{"compound": "zinc germanium arsenide (ZnGeAs2)", "space_group": "R3m", "method": "DFT-PBEsol", "cell length a [Å]": 4.013, "unit cell dimension c [Å]": 19.43}
{"compound": "GeSiO4", "space_group": "I41md", "method": "DFT-PBEsol", "cell length a [Å]": 6.099, "unit cell dimension c [Å]": 5.568, "density [g/cc]": 5.283, "average nearest-neighbor distance [Å]": 1.788, "shortest nearest-neighbor distance [Å]": 1.764}
{"compound": "Si2C3", "space_group": "R-3m", "system": "B atom occupying a C lattice site (next to 4 Si), with 5.56% boron", "method": "DFT-PBEsol", "cell length a [Å]": 3.006, "unit cell dimension c [Å]": 36.99, "doped-site bond distance d_avg, averaged over the 4 nearest neighbours [Å]": 1.886, "ΔV_atom/V_atom [%]": 1.233}
{"compound": "lanthanum cobalt germanide LaCo2Ge", "space_group": "R-3m", "method": "DFT (LDA)", "cell length a [Å]": 4.042, "unit cell dimension c [Å]": 14.29, "density [g/cc]": 8.117, "average nearest-neighbor distance [Å]": 2.448, "shortest nearest-neighbor distance [Å]": 2.357}
{"compound": "silicon (Si)", "space_group": "I-43m", "method": "DFT-PBE", "cell length a [Å]": 10.10}
{"compound": "lutetium indium gallium oxide LuIn2GaO6", "space_group": "R3", "system": "N atom occupying an O lattice site (site 1 of 2), site fraction 1/24", "method": "DFT-PBE", "cell length a [Å]": 5.475, "unit cell dimension c [Å]": 14.61, "doped-site bond distance d_avg, averaged over the 4 nearest neighbours [Å]": 2.234, "ΔV_atom/V_atom [%]": 0.454}
{"compound": "Ga2In4P3As3", "space_group": "Cm", "method": "DFT-r2SCAN", "cell length a [Å]": 13.74, "b-axis length [Å]": 4.131, "unit cell dimension c [Å]": 11.74, "density [g/cc]": 5.053, "average nearest-neighbor distance [Å]": 2.461, "lattice angle β of the conventional cell [°]": 115.3}
{"compound": "HfSeTe", "space_group": "P3m1", "method": "PBE+D3(BJ)", "cell length a [Å]": 3.792, "unit cell dimension c [Å]": 6.363, "density [g/cc]": 8.068, "average nearest-neighbor distance [Å]": 2.734, "mean interlayer distance [Å]": 6.363}